Simulation summary

Task: estimate the r2SCAN+rVV10 result for the band of the scissor of CH2 bonded to C and N (mixed with the antisymmetric deformation of CH3 bonded to C; 2 modes per cell) at the reacting site after the step Si-H* + Hf(NEtMe)4 → Si-Hf(NEtMe)3* + HNEtMe on H-passivated Si(111) surface with one H bonded to each top-layer Si (cell area 1.2 nm²) (remark: not checked against measurements; this method's intensities are noisy on Si and Ge, and weak ones by twofold or more; the product may have lower forms).
Answer: infrared intensity (per cell, field normal to the surface) 1.3 km/mol

Q: What does PBEsol give for the band of the Si-O stretch of OH bonded to Si (mixed with the motion of the slab's own bonds; the lower in wavenumber of 2 such; one mode per cell) at the reacting site before the step O-SiHCl2* + H2O → O-SiHCl(OH)* + HCl (earlier: SiHCl3 binds at O-H and loses Cl as HCl) on amorphous SiO<sub>2</sub> surface with 4.1 OH groups per nm² (cell area 1.5 nm²) (remark: not checked against measurements; one small patch, and a learned potential made the glass)?
A: The infrared intensity (per cell, field normal to the surface) is 15 km/mol.